transition-state theory on HSE06-D3(BJ)//r²SCAN+rVV10 gives the reaction [C5H7O2]* + Ru(EtCp)2 → EtCp* + [C5H7O2]Ru(EtCp)* (Ru(EtCp)2 = bis(ethylcyclopentadienyl)ruthenium) at a full inhibitor layer of acetylacetone (enol) (bound by Hacac + OH* → C5H7O2* + H2O; 3.3 per nm²) on a-HfO<sub>2</sub> with an OH site density of 6.7 sites/nm² (1.19 nm² cell, gas at 10 Pa) (remark: not checked against measurements; crowded by its periodic images; from a constrained structure, not a true saddle; one patch of a glass that a learned potential made; the final products' energy is unknown; with estimated vibrations) a log10 of the net rate per site in s⁻¹, ignoring competing reactions (150 °C) of -49.8, a log10 of the net rate per site in s⁻¹, ignoring competing reactions (250 °C) of -40.6 and a log10 of the net rate per site in s⁻¹, ignoring competing reactions (350 °C) of -34.4.

transition-state theory on r²SCAN+rVV10 gives the reaction O-[C3H9Si]* + MoO2Br2 → O-MoO2Br* + [C3H9Si]Br at a full inhibitor layer of (dimethylamino)trimethylsilane (bound by SiMe3(NMe2) + H* → SiC3H9* + C2H7N; 2.7 per nm²), less one molecule per cell, on a-Al<sub>2</sub>O<sub>3</sub> with an OH site density of 7.2 sites/nm² (1.11 nm² cell, gas at 10 Pa) (remark: not checked against measurements; one patch of a glass that a learned potential made; the slab has a lower form; with estimated vibrations) a log10 of the net rate per site in s⁻¹, ignoring competing reactions (250 °C) of -2.7, a log10 of the net rate per site in s⁻¹, ignoring competing reactions (400 °C) of -1.8 and a log10 of the net rate per site in s⁻¹, ignoring competing reactions (550 °C) of -1.5.

transition-state theory on ωB97M-V//r²SCAN+rVV10 predicts that the reaction O-H* + HfCpCl3 → O-HfCl3* + CpH (HfCpCl3 = trichloro(cyclopentadienyl)hafnium) at a full inhibitor layer of (dimethylamino)trimethylsilane (bound by SiMe3(NMe2) + H* → SiC3H9* + C2H7N; 2.8 per nm²) on amorphous SiO2 with 4.1 OH per nm² (1.45 nm² cell, gas at 10 Pa) (remark: not checked against measurements; a higher saddle may lie on the way; one patch of a glass that a learned potential made; the slab has a lower form; with estimated vibrations) has a log10 of the net rate per site in s⁻¹, ignoring competing reactions (150 °C) of -28.9, a log10 of the net rate per site in s⁻¹, ignoring competing reactions (250 °C) of -23.9 and a log10 of the net rate per site in s⁻¹, ignoring competing reactions (350 °C) of -20.5.

transition-state theory on r²SCAN+rVV10 predicts that the reaction MoO2Cl2 → MoO2Cl* + Cl* at a full inhibitor layer of methanesulfonic acid (bound by MeSO3H → CH3SO3* + ½ H2; 5.9 per nm²), less one molecule per cell, on bare Mo(110) (1.54 nm² cell, gas at 10 Pa) (remark: not checked against measurements; its electronic state is in doubt; the inhibitors move aside, over an unknown barrier; the product can fall back, so it assumes a further step that takes 1 s; the reference layer relaxed to a lower form; with estimated vibrations) has a log10 of the net rate per site in s⁻¹, ignoring competing reactions (250 °C) of -7.1, a log10 of the net rate per site in s⁻¹, ignoring competing reactions (400 °C) of -8.7 and a log10 of the net rate per site in s⁻¹, ignoring competing reactions (550 °C) of -9.7.

transition-state theory on rev-vdW-DF2//r²SCAN+rVV10 predicts that the reaction [C4H9S]* + Ta(NMe2)5 → NMe2* + [C4H9S]Ta(NMe2)4 (Ta(NMe2)5 = pentakis(dimethylamido)tantalum) at a full inhibitor layer of butanethiol (bound by BuSH → C4H9S* + ½ H2; 6.1 per nm²), less one molecule per cell, on clean Cu(111) surface (1.48 nm² cell, gas at 10 Pa) (remark: not checked against measurements; a surface atom is drawn up, over an unknown barrier; an inhibitor lifts off the surface, over an unknown barrier; from a constrained structure, not a true saddle; includes a rearrangement of the surface; the final products' energy is unknown; the top may be a constrained point on the way into the layer; with estimated vibrations) has a log10 of the net rate per site in s⁻¹, ignoring competing reactions (150 °C) of -27.0, a log10 of the net rate per site in s⁻¹, ignoring competing reactions (250 °C) of -22.2 and a log10 of the net rate per site in s⁻¹, ignoring competing reactions (350 °C) of -18.9.

transition-state theory on ωB97M-V//r²SCAN+rVV10 predicts that the reaction Ru(dmbd)(CO)3 → Ru(dmbd)(CO)2* + CO (Ru(dmbd)(CO)3 = tricarbonyl(2,3-dimethylbutadiene)ruthenium) at a full inhibitor layer of acetic acid (bound by AcOH + NH2* → C2H3O2* + NH3; 4.3 per nm²), less one molecule per cell, on amorphous Si3N4 with 4.3 NH2 and 4.3 NH per nm² (1.16 nm² cell, gas at 10 Pa) (remark: not checked against measurements; an unconfirmed saddle; its edge-sharing tetrahedra may be unusually reactive; one patch of a glass that a learned potential made; the separated products may be too high; the slab has a lower form; with estimated vibrations) has a log10 of the net rate per site in s⁻¹, ignoring competing reactions (150 °C) of -13.7, a log10 of the net rate per site in s⁻¹, ignoring competing reactions (250 °C) of -11.1 and a log10 of the net rate per site in s⁻¹, ignoring competing reactions (350 °C) of -9.4.

transition-state theory on r²SCAN+rVV10 gives the reaction HfCl4 → HfCl3* + Cl* at a full inhibitor layer of 1-hexene (bound by BuCHCH2 → C6H11* + ½ H2; 3.4 per nm²), less one molecule per cell, on clean W(110) surface (1.48 nm² cell, gas at 10 Pa) (remark: not checked against measurements; from a constrained structure, not a true saddle; the inhibitors move aside, over an unknown barrier; the product can fall back, so it assumes a further step that takes 1 s; the top may be a constrained point on the way into the layer; with estimated vibrations) a log10 of the net rate per site in s⁻¹, ignoring competing reactions (150 °C) of 3.2, a log10 of the net rate per site in s⁻¹, ignoring competing reactions (250 °C) of -0.1 and a log10 of the net rate per site in s⁻¹, ignoring competing reactions (350 °C) of -2.3.

transition-state theory on optB88-vdW//r²SCAN+rVV10 predicts that the reaction Ru(EtCp)* + H2 → RuH(EtCp)* + H* (with that H on an atom that held the fragment) on amorphous TiO<sub>2</sub> (4.1 OH per nm²) with Ru(EtCp)2 chemisorbed at a surface O-H site as O-Ru(EtCp)* after loss of one ethylcyclopentadiene molecule (1.46 nm² cell, gas at 10 Pa) (remark: not checked against measurements; includes a rearrangement of the surface; one patch of a glass that a learned potential made; the adsorbed molecule has a nearly broken bond; the product can fall back, so it assumes a further step that takes 1 s) has a log10 of the net rate per site in s⁻¹, ignoring competing reactions (150 °C) of -5.9, a log10 of the net rate per site in s⁻¹, ignoring competing reactions (250 °C) of -6.8, a log10 of the net rate per site in s⁻¹, ignoring competing reactions (350 °C) of -7.4 and a log10 of the net rate per site in s⁻¹, ignoring competing reactions (450 °C) of -7.8.

transition-state theory on r²SCAN+rVV10 predicts that the reaction MoOCl4 → MoOCl3* + Cl* on clean (100)-oriented TiN surface (1.16 nm² cell, gas at 10 Pa) (remark: this method missed its lab check on sticking probabilities; other bonds change too; the adsorbed molecule has a nearly broken bond; the product can fall back, so it assumes a further step that takes 1 s) has a log10 of the net rate per site in s⁻¹, ignoring competing reactions (150 °C) of 3.4, a log10 of the net rate per site in s⁻¹, ignoring competing reactions (250 °C) of 2.8, a log10 of the net rate per site in s⁻¹, ignoring competing reactions (350 °C) of 2.3 and a log10 of the net rate per site in s⁻¹, ignoring competing reactions (450 °C) of 2.0.

transition-state theory on r²SCAN+rVV10 predicts that the reaction Ru(EtCp)2 → Ru(EtCp)* + EtCp* (Ru(EtCp)2 = bis(ethylcyclopentadienyl)ruthenium) on clean Ru(0001) surface (1.01 nm² cell, gas at 10 Pa) (remark: this method missed its lab check on sticking probabilities; a higher saddle may lie on the way; a structure isn't fully relaxed; crowded by its periodic images; the adsorbed molecule has a nearly broken bond; with estimated vibrations) has a log10 of the net rate per site in s⁻¹, ignoring competing reactions (150 °C) of -6.0, a log10 of the net rate per site in s⁻¹, ignoring competing reactions (250 °C) of -2.3, a log10 of the net rate per site in s⁻¹, ignoring competing reactions (350 °C) of 0.1 and a log10 of the net rate per site in s⁻¹, ignoring competing reactions (450 °C) of 1.9.

transition-state theory on r²SCAN+rVV10 gives the reaction [C2H5O]* + Ru(EtCp)2 → EtCp* + [C2H5O]Ru(EtCp) (Ru(EtCp)2 = bis(ethylcyclopentadienyl)ruthenium) at a full inhibitor layer of ethanol (bound by EtOH + OH* → C2H5O* + H2O; 4.5 per nm²), less one molecule per cell, on hydroxylated monoclinic ZrO<sub>2</sub>(-111) facet bearing 4.5 bridging OH groups per square nanometer (1.33 nm² cell, gas at 10 Pa) (remark: not checked against measurements; a higher saddle may lie on the way; from a constrained structure, not a true saddle; the constraint may raise the top; the separated products may be too high; with estimated vibrations) a log10 of the net rate per site in s⁻¹, ignoring competing reactions (150 °C) of -38.0, a log10 of the net rate per site in s⁻¹, ignoring competing reactions (250 °C) of -31.1 and a log10 of the net rate per site in s⁻¹, ignoring competing reactions (350 °C) of -26.4.